First-principles data

InAl₂GaBAs₅ in Cm, biaxial ε∥ = +2%, (001) plane
functional: PBEsol+D3
calculated direct band gap: 0.539 eV